Crystal  Symmetry  System  Functional  Remark  Result
Mo4Rh5Zn  P4/mmm  -  HSE06  -  DOS near EF (about ±0.2 eV) 0.422 states/eV per atom
Nb3Rh  P4/mmm  Ti_Nb (next to 8 Nb), 1-in-24 replacement  PBEsol  -  substitution energy 0.00 eV
Cu2Al2STe3  C2  Sb_S, 1-in-4 replacement  r²SCAN+D4  doubtful: it includes the strain energy of another functional's geometry  substitution energy 2.38 eV
HfV2Ga4  I4/mmm  (101) surface plane, 12.0 Å thin film  r²SCAN+D3(BJ)-ATM+SOC  doubtful: it includes the strain energy of another functional's geometry  specific surface energy 1.85 J/m2